Task: estimate the DFT-HSE06 result for Be1 Cu2 Sn1 Te4 (space group I-42m).
Answer: calculated least direct gap 0.41 eV and calculated band gap with spin-orbit coupling 0.09 eV

Task: estimate the DFT-HSE06 result for HfTi3O8 (space group P2/c).
Answer: magnetic moment 0.0 μB/atom